- gaseous NiClBr, name: bromochloronickel: ωB97M-V//ωB97X-D3(BJ) contribution of nickel 3d atomic orbitals to the molecular orbital holding the excess electron in the relaxed anion 88 %, contribution of bromine 4p atomic orbitals to the molecular orbital holding the excess electron in the relaxed anion 6 %, contribution of chlorine 3p atomic orbitals to the molecular orbital holding the excess electron in the relaxed anion 5 %, RMS radius of the excess-electron orbital in the relaxed anion 1.1 Å
- gaseous Ni(MeCp)H, name: hydrido(methylcyclopentadienyl)nickel: ωB97M-V//ωB97X-D3(BJ) contribution of nickel 3d atomic orbitals to the molecular orbital holding the excess electron in the relaxed anion 73 %, contribution of carbon 2p atomic orbitals to the molecular orbital holding the excess electron in the relaxed anion 12 %, contribution of nickel 4s atomic orbitals to the molecular orbital holding the excess electron in the relaxed anion 11 %, RMS radius of the excess-electron orbital in the relaxed anion 1.4 Å
- gaseous Ni(OMe)2, name: dimethoxonickel: ωB97M-V//ωB97X-D3(BJ) contribution of nickel 3d atomic orbitals to the molecular orbital holding the excess electron in the relaxed anion 69 %, contribution of nickel 4s atomic orbitals to the molecular orbital holding the excess electron in the relaxed anion 22 %, contribution of oxygen 2p atomic orbitals to the molecular orbital holding the excess electron in the relaxed anion 5 %, RMS radius of the excess-electron orbital in the relaxed anion 1.2 Å
- gaseous NiH2, name: nickel dihydride: ωB97M-V//ωB97X-D3(BJ) contribution of nickel 3d atomic orbitals to the molecular orbital holding the excess electron in the relaxed anion 66 %, contribution of nickel 4s atomic orbitals to the molecular orbital holding the excess electron in the relaxed anion 32 %, RMS radius of the excess-electron orbital in the relaxed anion 1.3 Å
- gaseous NiBr2, name: nickel dibromide: ωB97M-V//ωB97X-D3(BJ) contribution of nickel 3d atomic orbitals to the molecular orbital holding the excess electron in the relaxed anion 88 %, contribution of bromine 4p atomic orbitals to the molecular orbital holding the excess electron in the relaxed anion 12 %, RMS radius of the excess-electron orbital in the relaxed anion 1.2 Å
- gaseous Ni(MeCp)(OH), name: hydroxo(methylcyclopentadienyl)nickel: ωB97M-V//ωB97X-D3(BJ) contribution of nickel 3d atomic orbitals to the molecular orbital holding the excess electron in the relaxed anion 73 %, contribution of nickel 4s atomic orbitals to the molecular orbital holding the excess electron in the relaxed anion 13 %, contribution of carbon 2p atomic orbitals to the molecular orbital holding the excess electron in the relaxed anion 11 %, RMS radius of the excess-electron orbital in the relaxed anion 1.4 Å
- gaseous NiOCl, name: chlorooxonickel: ωB97M-V//ωB97X-D3(BJ) contribution of nickel 3d atomic orbitals to the molecular orbital holding the excess electron in the relaxed anion 68 %, contribution of nickel 4s atomic orbitals to the molecular orbital holding the excess electron in the relaxed anion 22 %, contribution of oxygen 2p atomic orbitals to the molecular orbital holding the excess electron in the relaxed anion 9 %, RMS radius of the excess-electron orbital in the relaxed anion 1.1 Å